At the r²SCAN level, Au-197 Mossbauer data on In$_7$AuSr$_2$ (P4mm, no. 99) shows a quadrupole splitting (QS) at the Au site of -1.33 mm/s, an Au-site V$_{zz}$ of -12.6 ×10²¹ V/m² and an EFG asymmetry parameter η at the Au site of 0.00.
At the r²SCAN level, the 193Ir Mössbauer spectrum of CaLa3Ir (P-1) shows a quadrupole splitting (QS) at the Ir site of -4.45 mm/s, an Ir-site V$_{zz}$ of -28.8 ×10²¹ V/m² and an EFG asymmetry parameter η at the Ir site of 0.11.
According to r²SCAN, Ir-193 Mossbauer data on Ir$_2$RhCo (I4/mmm, no. 139) has a quadrupole splitting (QS) at the Ir site of 0.68 mm/s, an Ir-site V$_{zz}$ of 4.41 ×10²¹ V/m² and an EFG asymmetry parameter η at the Ir site of 0.00.
At the r²SCAN level, Au-197 Mossbauer data on AuNaS$_4$O$_{14}$ (P2$_1$/c, no. 14) shows a quadrupole splitting (QS) at the Au site of -0.99 mm/s, an Au-site V$_{zz}$ of -8.99 ×10²¹ V/m² and an EFG asymmetry parameter η at the Au site of 0.45.
At the r²SCAN level, the 193Ir Mössbauer spectrum of Sc4IrBi (P21/m) shows a quadrupole splitting (QS) at the Ir site of -1.60 mm/s, an Ir-site V$_{zz}$ of -10.4 ×10²¹ V/m² and an EFG asymmetry parameter η at the Ir site of 0.01.
According to r²SCAN, Ir-193 Mossbauer data on Pt$_4$IrNb$_5$ (P4/mmm, no. 123) has a quadrupole splitting (QS) at the Ir site of 0.41 mm/s, an Ir-site V$_{zz}$ of 2.66 ×10²¹ V/m² and an EFG asymmetry parameter η at the Ir site of 0.00.
At the r²SCAN level, Au-197 Mossbauer data on AuCu$_2$Pt (P4/mmm, no. 123) shows a quadrupole splitting (QS) at the Au site of 1.76 mm/s, an Au-site V$_{zz}$ of 16.6 ×10²¹ V/m² and an EFG asymmetry parameter η at the Au site of 0.00.
According to r²SCAN, Au-197 Mossbauer data on ZnAu$_2$Ag$_3$ (Cmmm, no. 65) has a quadrupole splitting (QS) at the Au site of -0.36 mm/s, an Au-site V$_{zz}$ of -3.26 ×10²¹ V/m² and an EFG asymmetry parameter η at the Au site of 0.56.
At the r2SCAN+rVV10 level, Au-197 Mossbauer data on AuCsAsS$_3$ (C2/m, no. 12) shows a quadrupole splitting (QS) at the Au site of -5.73 mm/s, an Au-site V$_{zz}$ of -53.9 ×10²¹ V/m² and an EFG asymmetry parameter η at the Au site of 0.10.
According to r²SCAN, the 193Ir Mössbauer spectrum of La2Ir2Al (C2/c) has a quadrupole splitting (QS) at the Ir site of 6.24 mm/s, an Ir-site V$_{zz}$ of 36.3 ×10²¹ V/m² and an EFG asymmetry parameter η at the Ir site of 0.85.
At the r²SCAN level, Au-197 Mossbauer data on In$_4$AuLa (Cmcm, no. 63) shows a quadrupole splitting (QS) at the Au site of 0.26 mm/s, an Au-site V$_{zz}$ of 2.35 ×10²¹ V/m² and an EFG asymmetry parameter η at the Au site of 0.43.
According to r²SCAN, Ir-193 Mossbauer data on Ir$_2$Li$_6$O$_7$ (P-1, no. 2) has a quadrupole splitting (QS) at the Ir site of -4.24 mm/s, an Ir-site V$_{zz}$ of -26.4 ×10²¹ V/m² and an EFG asymmetry parameter η at the Ir site of 0.51.